Calculated properties

DFT (PBE) predicts that PbMnSe₂ in No. 141 has a largest local spin magnetic moment μ_spin of 4.277 μB.
r2SCAN meta-GGA gives V4PbO8 in C2/m a largest local spin magnetic moment μ_spin of 1.740 μB.
PBE+U gives CaScMnO₄ in No. 19 a largest local spin magnetic moment μ_spin of 3.850 μB.
PBE0 gives MnHgSe₂ in No. 8 a largest local spin magnetic moment μ_spin of 4.383 μB.
DFT (PBEsol) gives a nanosheet of VS₂ (remark: doubtful: the smearing may have much effect on the result) a largest local spin magnetic moment μ_spin of 0.819 μB.
PBE+U predicts that Gd₃CuSnS₇ in No. 173 has a largest local spin magnetic moment μ_spin of 6.860 μB.
DFT (PBEsol) predicts that Ru3HgC in Pm-3m (remark: doubtful) has a largest local spin magnetic moment μ_spin of 0.004 μB.
r2SCAN meta-GGA predicts that NaVF₄ in No. 14 has a largest local spin magnetic moment μ_spin of 1.870 μB.
DFT (PBE) predicts that ZnFe2S4 in Fd-3m has a largest local spin magnetic moment μ_spin of 1.043 μB.
DFT-LDA gives MoReSe₄ in No. 187 (remark: doubtful) a largest local spin magnetic moment μ_spin of 0.000 μB.
PBEsol+U gives Mn₂SeSO₈ in No. 38 (in the ferromagnetic phase) a largest local spin magnetic moment μ_spin of 4.221 μB.
r2SCAN meta-GGA predicts that FeSbO4 in I41md has a largest local spin magnetic moment μ_spin of 4.120 μB.